* non-crystalline CaMgSi2O6, reaction Ca-O + H2 → Ca-H + H-O of one molecule with one Ca-O bond, at one 2.33 Å bond picked as typical, with the attacked Ca bonded to 8 O, and the leaving O to 1 Si, 1 Mg and 2 Ca at angles of 84°, 91° and 140° to the bond, at the transition state: r²SCAN+rVV10 (remark: a learned potential made the glass; other bonds change too) Bader atomic charge Q of the attacked calcium centre 1.63 e, Bader charge on the leaving O atom -1.49 e, partial charge (Bader) on the attacking H of the molecule -0.54 e, AIM charge on the hydrogen atom being transferred 0.45 e